DFT results

HSE06 gives B on Ga's site next to a vacancy of Ga in zinc-blende GaAs in F-43m (charge 0, spin 3/2, about Cs symmetry) (remark: the ground state is unsure) a total spin population on the As atoms of 2.61 electrons, a total spin population on the B atoms of 0.01 electrons and a total spin population on the Ga atoms of 0.37 electrons.